- orthorhombic KThCuS3 (Cmcm, No. 63), neutral antisite Cu on the S sublattice (5-fold site), 36-atom cell: vdW-DF2 M_tot per cell 1 μ_B, largest atomic spin magnetic moment 0.112 μ_B
- Ba2BiI (R-3m), La substituting for Ba, 1 in 14: r2SCAN meta-GGA (remark: doubtful) ΔE_sub 0.74 eV
- anorpiment (As2S3), Br dopant on a S site (site 5 of 6), 1 in 24: rVV10 ΔE_sub 0.31 eV
- hexagonal Hf4AuZnC2 (P-6m2, No. 187): r2SCAN+SOC (remark: doubtful: it includes the strain energy of another functional's geometry) enthalpy of formation -0.73 eV/atom
- BaHgSnS4 (Ama2), Cs substituting for Ba, 1 in 4: HSE06 hybrid DFT (remark: doubtful: a missing or small moment may come from starting with too little spin, or none) ΔE_sub 4.32 eV
- orthorhombic Sr2NiRu3Ge4 (C222, No. 21): r2SCAN meta-GGA density of electronic states g(E) within roughly 0.4 eV on either side of the Fermi level 0.476 states/eV per atom
- orthorhombic In3AlN4 (Amm2, No. 38), neutral O interstitial, 32-atom cell: TPSS computed largest energy gap near the Fermi level 0.316 eV, computed energy separation between the highest filled and lowest empty states 0.316 eV
- Ta11TiAl3C9 (Cm), far pair: DFT (PBEsol) (remark: doubtful: the reference from which the result counts may be unsound) pair interaction energy (negative = attractive) 0.171 eV
- Ta3Nb5P8 (P1), neutral Nb-on-Ta antisite (site 1 of 2), 32-atom cell, from the pure elements: PET-OMAD-S (machine-learned potential) energy of formation -0.13 eV
- L12 TiIr3 (Pm-3m, No. 221): r2SCAN meta-GGA unit-cell parameter a 3.851 Å, D_calc 18.16 g/cm3, mean distance to the closest neighbouring atom 2.723 Å, minimum nearest-neighbour distance 2.723 Å [lab value: a = 3.858 Å (AuCu3 type)]
- tetragonal Ba2CuN2 (I4/mmm, No. 139), (100)-oriented surface, 4.0 Å film: r2SCAN meta-GGA density of electronic states g(E) within roughly 0.2 eV on either side of the Fermi level 1.107 states/eV per atom
- monoclinic Nb8MnReMo2 (C2/m, No. 12): optPBE-vdW (remark: doubtful: it includes the strain energy of another functional's geometry) enthalpy of formation -0.14 eV/atom
- rhombohedral Cd2Zn2Se3Te (R3m, No. 160): Stillinger-Weber (force field) wavenumber of the lowest-lying optical phonon at the Brillouin zone centre (negative if imaginary) 49.04 cm^-1
- trigonal PtNiAgAl3 (P3m1, No. 156), (11-20)-oriented surface, 5.8 Å film: r2SCAN meta-GGA density of electronic states g(E) within roughly 0.2 eV on either side of the Fermi level 0.401 states/eV per atom
- rhombohedral IrPt3Ni3 (R-3, No. 148), (10-11)-oriented surface, 11.0 Å film: r2SCAN meta-GGA net magnetic moment μ 0.69 μB per atom
- trigonal ZrTiSn2Se8 (P3m1, No. 156), neutral Se vacancy defect (site 8 of 8), 48-atom cell, from the pure elements: BEEF-vdW (remark: doubtful: it includes the strain energy of another functional's geometry) energy of formation 3.04 eV
- BaMn2C2 (I4/mmm), (101) surface, 10.2 Å film: SevenNet-0 (machine-learned potential) specific surface energy 0.98 J/m^2
- cubic Ti4Cu3O12 (Im-3, No. 204), neutral Cu vacancy defect, 38-atom cell: PBEsol+DMFT maximum PM-phase persistent d-shell moment 0.030 μ_B, largest instantaneous d-shell moment m_inst 0.815 μ_B
- cubic V4Co4Si3Ge (P-43m, No. 215): WC (remark: doubtful) hole effective mass mh* harmonically averaged over directions 0.693 m_e
- rhombohedral LaY2Fe9 (R-3m, No. 166), neutral Fe vacancy defect (site 1 of 3), 36-atom cell, from the pure elements: r2SCAN meta-GGA (remark: doubtful: it includes the strain energy of another functional's geometry) energy of formation 2.03 eV
- La2Pd3InSn4 (P-4m2), neutral Sn vacancy (site 3 of 3), 30-atom cell, from the pure elements: r2SCAN meta-GGA energy of formation 1.12 eV
- trigonal Zr2S (P-3m1, No. 164), Te dopant on a S site, 1 in 9: HSE06 hybrid DFT density of electronic states g(E) within roughly 0.4 eV on either side of the Fermi level 0.331 states/eV per atom
- tetragonal BaPdAlSi2 (I-4m2, No. 119), La dopant on a Ba site, 1 in 5: r2SCAN meta-GGA unit-cell parameter a 4.303 Å, cell parameter along the c axis 10.65 Å, mean dopant–neighbour distance over the 16 closest atoms 3.336 Å, volume change per atom -2.035 %
- rhombohedral CaBi2SnO6 (R3, No. 146), N dopant on an O site (4-fold site), 1 in 18: HSE06 hybrid DFT (remark: doubtful: the cells may differ in a second way, such as a distortion that only some of them made, so their differences needn't come from the stated change) computed largest energy gap near the Fermi level 2.136 eV, computed energy separation between the highest filled and lowest empty states 2.136 eV
- triclinic In6NP2As3 (P1, No. 1), Se dopant on an As site (site 1 of 3), 1 in 12: PET-OMAD-S (machine-learned potential) ΔE_sub -0.85 eV
- B2 RuAl, Y dopant on a Ru site, 1 in 16: HSE06 hybrid DFT density of electronic states g(E) within roughly 0.4 eV on either side of the Fermi level 0.489 states/eV per atom
- hexagonal Ti3PtC2 (P6_3/mmc, No. 194), neutral Pt vacancy defect, 48-atom cell: r2SCAN+SOC density of electronic states g(E) within roughly 0.4 eV on either side of the Fermi level 0.522 states/eV per atom
- orthorhombic Sr3Pd2Al9 (Immm, No. 71), Sn dopant on an Al site (4-fold site), 11.1% Sn: OFR2 density of electronic states g(E) within roughly 0.4 eV on either side of the Fermi level 0.398 states/eV per atom
- TaAu, (101) film, about 12 Å thick ({111} on the underlying cubic axes), with Zr for the outermost Ta: r2SCAN meta-GGA computed electronic band gap 0.00 eV
- V3Pd6Cu2Ag (Cmmm): r2SCAN meta-GGA enthalpy of formation -0.17 eV/atom
- hexagonal HfMoAs (P-62m, No. 189), (10-10)-oriented surface, 18.3 Å film: WC computed electronic band gap 0.00 eV
- hexagonal SrAuAs (P6_3/mmc, No. 194), (11-20)-oriented surface, 11.1 Å film: TM (remark: doubtful: it includes the strain energy of another functional's geometry) specific surface energy 0.93 J/m^2